DFT results

r2SCAN meta-GGA predicts that Mo2Mn21C6 (space group Fm-3m) has a shear modulus of 114 GPa, a tensile modulus of 275 GPa, a Poisson's ratio (μ) of 0.20, a calculated density of 7.70 g/cc, a bulk modulus of elasticity of 154 GPa and a Ranganathan–Ostoja-Starzewski anisotropy index of 0.01.

r2SCAN+rVV10 gives CdAl4Sb4S (space group R3m) a shear modulus of 28.8 GPa, a tensile modulus of 74.1 GPa, a Poisson's ratio (μ) of 0.28, a calculated density of 4.33 g/cc, a bulk modulus of elasticity of 57.1 GPa and a Ranganathan–Ostoja-Starzewski anisotropy index of 0.60.

r2SCAN meta-GGA gives NASICON-type LiZr2(PO4)3 (space group R-3c) a shear modulus of 44.7 GPa, a tensile modulus of 113 GPa, a Poisson's ratio (μ) of 0.27, a calculated density of 3.18 g/cc, a bulk modulus of elasticity of 75.3 GPa and a Ranganathan–Ostoja-Starzewski anisotropy index of 0.58. Experimentally, LiZr2(PO4)3 (phase not stated) has a density of 3.16 g/cm³ (single crystal, X-ray density, X-ray diffraction).

r2SCAN+rVV10 predicts that Ca3PBr3 (space group I4132) has a shear modulus of 19.7 GPa, a tensile modulus of 48.1 GPa, a Poisson's ratio (μ) of 0.22, a calculated density of 3.24 g/cc, a bulk modulus of elasticity of 28.6 GPa and a Ranganathan–Ostoja-Starzewski anisotropy index of 0.47.

r2SCAN meta-GGA gives Ti6AuIn (space group Pm-3) a shear modulus of 72.0 GPa, a tensile modulus of 181 GPa, a Poisson's ratio (μ) of 0.26, a calculated density of 7.24 g/cc, a bulk modulus of elasticity of 125 GPa and a Ranganathan–Ostoja-Starzewski anisotropy index of 0.08.

r2SCAN meta-GGA predicts that K2Cu2GeS4 (space group P2/c) has a shear modulus of 17.8 GPa, a tensile modulus of 46.0 GPa, a Poisson's ratio (μ) of 0.29, a calculated density of 3.49 g/cc, a bulk modulus of elasticity of 37.1 GPa and a Ranganathan–Ostoja-Starzewski anisotropy index of 0.88.

r2SCAN meta-GGA predicts that Sc6Al2O (space group Fm-3m) has a shear modulus of 43.6 GPa, a tensile modulus of 112 GPa, a Poisson's ratio (μ) of 0.28, a calculated density of 3.28 g/cc, a bulk modulus of elasticity of 83.9 GPa and a Ranganathan–Ostoja-Starzewski anisotropy index of 1.3.

r2SCAN meta-GGA predicts that Ca(HF2)2 (space group Fddd) has a shear modulus of 24.5 GPa, a tensile modulus of 64.9 GPa, a Poisson's ratio (μ) of 0.32, a calculated density of 2.66 g/cc, a bulk modulus of elasticity of 56.5 GPa and a Ranganathan–Ostoja-Starzewski anisotropy index of 1.3. When Ca(HF2)2 (phase not stated) is measured, the density is 2.613 g/cm³.

r2SCAN meta-GGA gives CrB-type PrNi a shear modulus of 15.9 GPa, a tensile modulus of 43.8 GPa, a Poisson's ratio (μ) of 0.38, a calculated density of 7.44 g/cc, a bulk modulus of elasticity of 60.3 GPa and a Ranganathan–Ostoja-Starzewski anisotropy index of 1.3.

r2SCAN meta-GGA gives Y4Ni3Rh (space group Pmm2) a shear modulus of 26.0 GPa, a tensile modulus of 70.8 GPa, a Poisson's ratio (μ) of 0.36, a calculated density of 6.45 g/cc, a bulk modulus of elasticity of 84.1 GPa and a Ranganathan–Ostoja-Starzewski anisotropy index of 0.82.

r2SCAN meta-GGA predicts that ordered Na0.5Li1.5Ge (space group Pnma) has a shear modulus of 25.0 GPa, a tensile modulus of 59.1 GPa, a Poisson's ratio (μ) of 0.18, a calculated density of 2.89 g/cc, a bulk modulus of elasticity of 31.0 GPa and a Ranganathan–Ostoja-Starzewski anisotropy index of 0.72.

r2SCAN meta-GGA gives MnAg2Au8 (space group C2/m) a shear modulus of 30.4 GPa, a tensile modulus of 85.0 GPa, a Poisson's ratio (μ) of 0.40, a calculated density of 16.1 g/cc, a bulk modulus of elasticity of 139 GPa and a Ranganathan–Ostoja-Starzewski anisotropy index of 0.70.